First-principles data

We ran r2SCAN+rVV10 on titanium telluride (Ti<sub>2</sub>Te<sub>3</sub>) (space group P-1) and found that its nearest-neighbour bond length d(Ti–Te) is 2.69 Å.
When lanthanum silver silicide (La<sub>3</sub>Ag<sub>4</sub>Si<sub>2</sub>) (space group C2/m) is calculated with r²SCAN, the nearest-neighbour bond length d(Ag–Si) is 2.58 Å, the nearest-neighbour bond length d(La–Ag) is 3.23 Å and the nearest-neighbour bond length d(La–Si) is 3.27 Å.
When C15H14BrN3O4 (space group P21) is calculated with r2SCAN+rVV10, the nearest-neighbour bond length d(H–N) is 1.04 Å, the nearest-neighbour bond length d(C–H) is 1.08 Å, the nearest-neighbour bond length d(C–O) is 1.21 Å, the nearest-neighbour bond length d(O–N) is 1.22 Å, the nearest-neighbour bond length d(C–N) is 1.35 Å and the closest C–C contact distance is 1.37 Å.
When intermetallic Ba<sub>2</sub>AgIn<sub>2</sub> (space group C2/m) is calculated with r²SCAN, the nearest-neighbour bond length d(Ag–In) is 2.87 Å and the nearest-neighbour bond length d(Ba–Ag) is 3.21 Å.
We ran r2SCAN+U+rVV10 on Mo2OF8 (space group C2/m) and found that its nearest-neighbour bond length d(Mo–F) is 1.81 Å and its nearest-neighbour bond length d(Mo–O) is 1.84 Å.
We ran r²SCAN on intermetallic YZnAl (space group P-6m2) and found that its nearest-neighbour bond length d(Zn–Al) is 2.57 Å and its nearest-neighbour bond length d(Y–Zn) is 3.14 Å.
When intermetallic TaAgAu<sub>2</sub> (space group R3m) is calculated with r²SCAN, the nearest-neighbour bond length d(Ta–Au) is 2.85 Å and the nearest-neighbour bond length d(Ag–Au) is 2.93 Å.
When BiScRuO6 (space group P-31c) is calculated with r²SCAN, the nearest-neighbour bond length d(Ru–O) is 1.94 Å, the nearest-neighbour bond length d(Sc–O) is 2.08 Å and the nearest-neighbour bond length d(Bi–O) is 2.27 Å.
When HfRuIrZn (space group Pmmm) is calculated with r²SCAN, the nearest-neighbour bond length d(Hf–Ru) is 2.70 Å and the nearest-neighbour bond length d(Ir–Zn) is 2.70 Å.
When ScOF (space group Fddd) is calculated with r²SCAN, the nearest-neighbour bond length d(Sc–F) is 2.07 Å and the nearest-neighbour bond length d(Sc–O) is 2.09 Å.
We ran r2SCAN+rVV10 on BaIn2P2 (space group R-3m) and found that its nearest-neighbour bond length d(In–P) is 2.65 Å and its nearest-neighbour bond length d(Ba–P) is 3.20 Å.
When copper manganese chromium sulfide (Cu<sub>2</sub>MnCr<sub>3</sub>S<sub>8</sub>) (space group Pmna) is calculated with r²SCAN, the nearest-neighbour bond length d(Cu–S) is 2.25 Å, the nearest-neighbour bond length d(Mn–S) is 2.36 Å and the nearest-neighbour bond length d(Cr–S) is 2.39 Å.